| crystal | system | method | remark | core-level Ir 4f7/2 binding energy (from the Fermi level, calibrated to one measured line) [eV] | core-level Ir 4f7/2 binding-energy shift (relative to the substrate's own line) [eV] |
|---|---|---|---|---|---|
| O-covered Ir(111) (0.25 ML, fcc sites, 2×2) | surface Ir atom (bonded to 9 Ir, and to C of the adsorbate; 1.2 Å below the adsorbate-free surface's top heavy atom) beside intact adsorbed (1,5-cyclooctadiene)(ethylcyclopentadienyl)iridium, coverage 0.98 × 10¹⁴ cm⁻² | RPBE ΔSCF on r²SCAN+rVV10 geometries | its lab check passed, but had no case like this | 60.47 | -0.34 |